First-principles data

## trigonal Zr8Al4CN3 (P-3m1, trigonal), substitutional Pb on the Al site (Pb_Al) (site 2 of 2), 1 out of 12
HSE06 results
substitution energy: 0.4 eV

## monoclinic Y3Sc5N8 (C2/m, monoclinic), substitutional As on the N site (As_N) (site 1 of 4), 1 out of 16
PET-OMat-S (machine-learned potential) results
substitution energy: 3.7 eV